First-principles data

1. Ti(C6H6)2 adsorbed on Si-terminated C54-TiSi2(111): RPBE//rev-vdW-DF2 (remark: the same calculation in rev-vdW-DF2 missed its lab check) adsorption energy E_ads (negative = bound) 0.24 eV, formation energy, ΔE_form, using solid Ti, CH4 gas and H2 gas as references 14.69 eV
2. aqueous conversion of [Fe(NH3)6]³⁺ (octahedral, doublet) to [Fe(NH3)6]³⁺ (octahedral, sextet): r²SCAN-D4/SMD//B3LYP-D4 with no outer waters (remark: not checked against measurements) standard ΔG at 25 °C 14.3 kJ/mol
3. unsupported 6-cation-layer (100) slab cleaved from ferroelectric o-HfO2 (Pca21), polar axis c, 1×2 cell, bare, doped with 1 Ti for Hf per 51 Å² cell, dopants in the second cation layer: PBEsol on r²SCAN+rVV10 geometries (remark: the same calculation in r2SCAN+rVV10 missed its lab check; the doped film is only metastable with the dopants in the middle) energy of Ti segregation from the film's central layers (negative if exothermic) -0.119 eV per Ti
4. yttrium- and gadolinium-doped Pca2_1 Hf0.5Zr0.5O2 with the two dopants on 6.25% and 6.25% of the cation sites respectively and 3.12% of the O sites vacant for charge compensation, fully relaxed, one Hf14Zr14Y2Gd2O62 SQS, lowest unconstrained polarization switching pathway found for 32 f.u.: r²SCAN (remark: not checked against measurements) energy barrier for polarization reversal 66.5 meV per formula unit
5. gas-phase reaction [GaMe2(OAc)]2 → 2 GaMe2(OAc): PBE0-D3(BJ) (remark: not checked against measurements) enthalpy of dissociation at 298 K 76.7 kJ/mol, reaction entropy ΔSr (298 K, 1 bar) 196 J/(mol K)
6. CdSrGe [No. 62], crystal structure from r2SCAN, cell edges b, a, c in order of increasing length: r²SCAN + Boltzmann transport with a constant relaxation time (remark: this method missed its lab check on Hall coefficients for a constant mean free path; its Fermi surface is small, so slight doping could change this greatly; the mean Hall coefficient's sign depends on the scattering that is assumed) 295 K ordinary Hall coeff. (low field, B along a, − for electrons, + for holes) -5.45 ×10⁻¹⁰ m³/C, weak-field ordinary Hall coefficient at 295 K with the magnetic field along the b axis 22.2 ×10⁻¹⁰ m³/C, ordinary part of the weak-field Hall coefficient at 295 K for H//c (RH < 0 if electron-like) 6.40 ×10⁻¹⁰ m³/C, direction-averaged initial slope dρ_H/dB of the ordinary Hall resistivity at 295 K (negative if electron-like) 7.73 ×10⁻¹⁰ m³/C
7. P(ads) on Rh(211): rev-vdW-DF2 Bader charge on the adsorbate (net) 0.02 e, adsorption-induced work function shift Δφ for a surface area of 1.07 nm² per adsorbate 0.04 eV, upper end of the adsorbate's harmonic vibrational spectrum 290 cm⁻¹
8. wurtzite AlN alloyed with Sc at 50% of the cation sites, (0001) layer biaxially strained by -1%, one Al24Sc24N48 quasirandom cell, no configurational averaging: r²SCAN+rVV10 (remark: not checked against measurements) κ⊥ (static, perpendicular to c, fixed strain) 10.09, static dielectric tensor component ε33 at fixed strain 15.85
9. wurtzite AlN, Pt replacing Al (Pt_{Al}), charge state -3, Pt relaxed off-center: GGA-PBEsol interatomic distance between Pt and the closest of the aluminum atoms neighboring it or its unrelaxed position 2.47 Å, stretching constant k(Pt–Al) for the nearest Al among atoms neighboring Pt or its starting site 4.6 eV/Å²
10. the aqueous oxidation of the Ge-Ge bond of GeH2(GeH3)-GeH3 (a cluster model of germanium) by H2SO5, 3 further explicit waters, etchant at 1 mol/L, its parts already together, one-step oxidation: B3LYP-D4/C-PCM (remark: this method missed its lab check; B3LYP-D4 and ωB97M-V disagree, so the saddle may be misplaced; ωB97M-V's barriers for Ge and SiGe are far above those from measured etch rates) ΔG at 25 °C from the lower to the upper of the two points defining the ωB97M-V barrier 112.7 kJ/mol
11. clean Ru(0001), Si atom (bonded to 2 Cl, and to 3 Ru of the surface) of intact adsorbed SiCl2, coverage 0.99 × 10¹⁴ cm⁻²: RPBE ΔSCF on r²SCAN+rVV10 geometries (remark: not checked against measurements; at best metastable, as a reacted form is lower) ΔEB(Si 2p3/2) relative to Si bound to 2 Cl in SiCl2(g), with the adsorbate-free work function φ added to the Fermi-referenced EB -4.12 eV
12. ZnInGaO4 [R3m], Zr on In's site, ordered model, charge +1, no free-carrier scattering, 1e20 defects/cm³: HSE06 (partly with r²SCAN force constants) + T-matrix and Boltzmann transport (remark: the same calculation in r2SCAN missed its lab check on dopants that give free carriers; the defect's scattering is probably a little low; the change in the bonds probably reaches beyond the atoms calculated; the real, disordered material conducts heat much less well) average phonon-defect scattering rate at 0.5 THz due to force-constant changes only 0.0062 ns⁻¹, average phonon-defect scattering rate at 1 THz due to force-constant changes only 0.14 ns⁻¹, average phonon-defect scattering rate at 1.5 THz due to force-constant changes only 23 ns⁻¹, average phonon-defect scattering rate at 2 THz due to force-constant changes only 2.0 ns⁻¹, average phonon-defect scattering rate at 3 THz due to force-constant changes only 39 ns⁻¹, average phonon-defect scattering rate at 4 THz due to force-constant changes only 38 ns⁻¹
13. pseudomorphic Rh/Au(100): RPBE (remark: the same calculation in r2SCAN+rVV10 missed its lab check on wetting) per-atom energy of deposited monolayer 1 relative to the unstrained bulk metal (negative if the film wets the substrate) 1.21 eV, energy cost per atom of growing monolayer 2 from strain-free bulk metal -0.09 eV, energy cost per atom of growing monolayer 3 from strain-free bulk metal 0.19 eV, change in surface free energy from the first ML at 0 K, with the metal chemical potential set to the bulk metal 2.20 J m⁻², Eb(1 ML) = (E_slab + N E_atom − EML/slab)/N 3.78 eV, ΔE_bury per atom (first ML beneath one substrate layer) -0.68 eV
14. (31-41) twin boundary in WC-type WC: PBEsol + spin-orbit coupling + Landauer transport (remark: the same calculation in r2SCAN missed its lab check on pure metals' clean boundaries) specific resistance 7.77 fΩ m², mean electron reflection probability 68.1 %, Landauer G/A 0.08768 ×10¹⁵ S/m²
15. reaction [CH3][N]1[SiH]2[N]([CH3])[C]12[CH3]* → cyclo[C(CH3)N(CH3)SiHN(CH3)]* on Ir(111): rev-vdW-DF2 (remark: not checked against measurements; a pose with a barely broken bond is lower) reaction energy for separately adsorbed reactants and products -0.64 eV
16. transition state of the second step of aqueous silicon–nitrogen bond cleavage by OH⁻ in the silicon nitride model compound Si(NH2)2F–NH2, 3 further explicit waters, etchant at 1 mol/L, associative path; at this point: H transfer: ωB97M-V/SMD//B3LYP-D4 Si-N WBO (bond to leaving group) 0.74, IAO net charge q(Si) of the central atom 1.79 e, leaving-nitrogen IAO charge -1.01 e
17. Au(PF3)⁻ + Cl dissociation channel of electron attachment to an isolated AuCl(PF3) molecule: B2GP-PLYP-D3(BJ)//ωB97X-D3(BJ) (remark: not checked against measurements) thermodynamic threshold (T = 0 K) 2.36 eV
18. gamma-ZnCl2: optB88-vdW//rev-vdW-DF2 (remark: not checked against measurements; has imaginary modes) harmonic-phonon reaction free energy for formation from solid Zn and Cl2 gas (200 °C, 1 bar) -1.080 eV/atom, harmonic-phonon reaction free energy for formation from solid Zn and Cl2 gas (300 °C, 1 bar) -1.029 eV/atom, harmonic-phonon reaction free energy for formation from solid Zn and Cl2 gas (400 °C, 1 bar) -0.978 eV/atom
19. SiH3I* ⟶ SiH2I* + H* at the Si-terminated (011) facet of PtSi (lattice constants b < a < c): harmonic transition-state theory on optB88-vdW//rev-vdW-DF2 (remark: the same calculation in rev-vdW-DF2 missed its lab check on barriers) 200 °C forward rate constant, log10(k/s⁻¹) 8.1, 300 °C forward rate constant, log10(k/s⁻¹) 8.8, 400 °C forward rate constant, log10(k/s⁻¹) 9.2, log10 of the reverse rate constant in s⁻¹ at 300 °C, per site at unit coverages -1.4, log10 of the reactive sticking probability at 300 °C -2.5
20. β-Si3N4(0001) with 6.0 NH2 and 6.0 NH per nm², etch step (*N)2(*NH)Si(SH) + H2O(g) → (*N)2(*NH)Si(OH) + H2S(g) (H2O replacing SH), 1.50 nm² cell: transition-state theory on HSE06-D3(BJ)//r²SCAN+rVV10 (remark: r2SCAN+rVV10 missed its lab check on barriers; a higher saddle may lie on the way) log10 reaction rate (s⁻¹ per free site, from gas, 1 Torr, 25 °C) -23.7, log10 reaction rate (s⁻¹ per free site, from gas, 1 Torr, 250 °C) -12.8, log10 reaction rate (s⁻¹ per free site, from gas, 1 Torr, 600 °C) -6.8, base-10 logarithm of the first-order rate constant in s⁻¹ for reaction of the adsorbed reactant at 25 °C -19.7, base-10 logarithm of the first-order rate constant in s⁻¹ for reaction of the adsorbed reactant at 250 °C -6.4, base-10 logarithm of the first-order rate constant in s⁻¹ for reaction of the adsorbed reactant at 600 °C 0.6
21. non-crystalline Ga-Zn oxide of metal composition Ga:Zn = 1:5, metal with a share of the trapped electrons at an O vacancy (charge 0): LAK ΔSCF on r²SCAN geometries (remark: not checked against measurements; a learned potential made the glass) average Ga 2p chemical shift at 4 gallium sites from the mean gallium binding energy in the defect-free film -0.21 eV, Ga 2p BE shift vs. the defect-free film's Ga mean (lowest of 4 Ga sites) -0.80 eV, maximum ΔEB(Ga 2p) over 4 Ga-occupied sites, referenced to the mean for Ga in the defect-free film 0.07 eV, 1-sigma scatter of the Ga 2p core-electron binding energy shift (ΔCEBE) across 4 sites where the atom concerned is gallium 0.41 eV, average Zn 2p chemical shift at 10 zinc sites from the mean zinc binding energy in the defect-free film 0.28 eV, Zn 2p BE shift vs. the defect-free film's Zn mean (lowest of 10 Zn sites) -0.44 eV
22. CuCl(110), vacancy left by removing a top Cu atom (originally bonded to 3 Cl) and 1 Cl, 1.60 nm² cell: rev-vdW-DF2//r²SCAN+rVV10 (remark: not checked against measurements; the whole slab distorted, so it may not be the real surface) change in energy once the other metal atoms can change sites -0.13 eV
23. TiN(111), with a full layer of O in the places of the next N, and H on one O in three, C atom (in C6H19N2Si, which has no bond to the surface; bonded to 3 H and Si; C-Si 1.87 Å) of reacted SiMe2(NMe2)2 (turned into C6H19N2Si (with H from the slab, with no bond to the surface)), coverage 1.08 per nm²: PBEsol ΔSCF on r²SCAN+rVV10 geometries (remark: not checked against measurements; an idealized termination; other products may be lower; a charge-transfer final state, so the main line may lie higher) work-function-corrected C 1s BE shift (adsorbate-free surface Φ added) relative to C bonded to 3 H and Si in gas-phase Me2Si(NMe2)2 0.18 eV
24. gas-phase ion-pair formation e⁻ + SnH3(NHMe) → SnH2(NHMe)⁺ + H⁻ + e⁻: B2GP-PLYP-D3(BJ)//ωB97X-D3(BJ) (remark: not checked against measurements) thermodynamic threshold (T = 0 K) 9.12 eV
25. gas-phase reaction SnMe(NMe2)3 + HF → SnF(NMe2)3 + CH4: ωB97M(2)//PBE0-D3(BJ) (remark: not checked against measurements) 298 K reaction enthalpy -86.1 kJ/mol
26. polar Pca2₁ orthorhombic HfO2, monodomain (011) film at a biaxial strain of 0%, Voigt axes set with 1 on the long axis and 3 on the polarization vector counted from the fluorite structure: r²SCAN (remark: not checked against measurements) elastic constant C11 392 GPa, elastic constant C22 419 GPa, elastic constant C33 411 GPa, elastic constant C23 134 GPa, elastic constant C13 112 GPa, elastic constant C12 149 GPa
27. Si dangling-bond defect of the N_2O≡Si type near the interface of Si2N2O on Si(001), 3.5 Å into the amorphous Si2N2O from interface 1, total charge 0, reaction: Si• + H2O → Si-OH + H: r²SCAN (remark: one path at one site in one model; the released atom ends up bonded, not free; not checked against measurements) EIS − E(DB⁰) − E(H2O, gas) -0.19 eV, apparent activation energy relative to the separated neutral dangling bond and gas-phase H2O 0.93 eV, EFS − E(DB⁰) − E(H2O, gas) -0.33 eV
28. a free-standing (100) film of 6 cation layers cut from polar orthorhombic (Pca21) ZrO2, polar axis c, 1×2 cell, bare, doped with 2 N for O and 1 O vacancy per 51 Å² cell, dopants in the outermost cation layer: r²SCAN on r²SCAN+rVV10 geometries (remark: not checked against measurements; the doped film is only metastable) energy of solution of nitrogen from NH3, releasing H2O 2.955 eV per N, doping-induced change in the vacuum level difference (dopant-side surface minus opposite surface) -0.59 eV
29. (di-sec-butylamino)silane adsorbed on bare Cu(111), molecular adsorption, coverage 1.14 nm⁻²: rev-vdW-DF2 shortest Si_ads–Cu_surf bond distance 2.41 Å
30. CH3C(CH3)OH on the (110) surface of molybdenum: optB88-vdW//rev-vdW-DF2 (remark: the same calculation in rev-vdW-DF2 missed its lab check) formation energy w.r.t. CH4(g) + H2O(g) + H2(g) 1.55 eV
31. elementary step CH3CH(CH3)N* → CH3C(CH3)N* + H* at the Al/Ni-terminated (110) surface of NiAl: harmonic transition-state theory on RPBE//rev-vdW-DF2 200 °C forward rate constant, log10(k/s⁻¹) 3.7, 300 °C forward rate constant, log10(k/s⁻¹) 5.3, 400 °C forward rate constant, log10(k/s⁻¹) 6.4, log10 of the reverse rate constant in s⁻¹ at 300 °C, per site at unit coverages 7.6
32. fluorinated hexagonal La2O3(0001), with 15.0 F per nm², band of the skeletal bend at La bonded to five F and three O (mixed with the antisymmetric La-F stretch of F bonded to three La; skeletal bend at La bonded to six F and two O; the lower in wavenumber of 2 such; one mode per cell), 1.2 nm² cell: r²SCAN+rVV10 (remark: such values missed their lab check in r2SCAN+rVV10; one of several forms of this termination) harmonic frequency 443 cm⁻¹